Simulation summary

| crystal | symmetry | case | functional | remark | result |
|---|---|---|---|---|---|
| diamond cubic Si | Fd-3m | B on Si's site next to interstitial O, charge -1, C1 but nearly Cs symmetry, local vibrational mode: the 3rd highest of 5 | PBEsol at r2SCAN's lattice | - | harmonic frequency calculated in the 64-atom host supercell with one k-point 645 1/cm |
| dissociative electron attachment to gas-phase TiCl3(NH2) forming NH2⁻ and TiCl3 | - | - | r2SCAN-D4//ωB97X-D3(BJ) | not checked against measurements | thermochemical reaction threshold ΔE(0 K) 2.96 eV |
| isolated neutral Xe–Re atom pair | - | lowest electronic state found, classical scattering, repulsive part of the potential, vs. center-of-mass energy | scalar-relativistic PBE0 | not checked against measurements | σm at 100 eV 5.92 Å²; σm at 300 eV 3.83 Å²; σm at 1000 eV 2.18 Å²; σm at 3000 eV 1.23 Å² |
| gas-phase reaction AlH2 → AlH + H | - | - | a collision-limit estimate on PBE0-D3(BJ) | not checked against measurements | log10 of an upper bound on the high-pressure rate constant in s⁻¹ at 200 °C -7.9; log10 of an upper bound on the high-pressure rate constant in s⁻¹ at 300 °C -3.9; log10 of an upper bound on the high-pressure rate constant in s⁻¹ at 400 °C -1.0 |
| reaction Ir(CH3NC(CH2)NCH3)* → Ir* + CH3NC(CH2)NCH3* on Si-terminated IrSi(011) (axes b < a < c) | - | - | optB88-vdW//rev-vdW-DF2 | this method puts whole depositions too far uphill | reaction energy relative to isolated adsorbed species, without coadsorbate interactions 0.77 eV |
| the reaction cyclo[C(C)CCHC(CC)CHCH]* → CCHC(CC)CHCHCC* on Ru(0001) precovered with 9.8 O per nm² | - | 1.02 nm² cell | rev-vdW-DF2 | this method missed its lab check on clean surfaces' barriers; the layer rearranges into a higher form than its reference, and a lower one may exist | transition-state energy relative to the adsorbed reactant 1.25 eV |
| tetragonal ScCu2Si2 | No. 139 | geometry optimized at the r²SCAN level | LAK | - | ρ₀λ product along a (constant mean free path approximation) 18.4 ×10⁻¹⁶ Ω m²; ρλ along the c axis at constant λ 18.6 ×10⁻¹⁶ Ω m²; resistivity × mean free path (constant MFP, based on direction-averaged conductivity) 18.5 ×10⁻¹⁶ Ω m² |
| hexagonal AlN | No. 186 | growth-type intrinsic stacking fault (I1) on (0001), biaxially stretched by 2% in the plane | r²SCAN | - | expansion normal to the fault plane 0.055 Å; electron potential-energy step across the fault, towards the cation face -0.367 eV |